{"formula": "Ru(acetylacetonate)(CO)2 adsorbate on the Ru(0001) slab", "case": "acac: acetylacetonate", "xc": "optB88-vdW//rev-vdW-DF2", "remark": "the same calculation in rev-vdW-DF2 missed its lab check", "formation energy relative to Ru(s), CH4(g), H2O(g) and H2(g) [eV]": 6.00}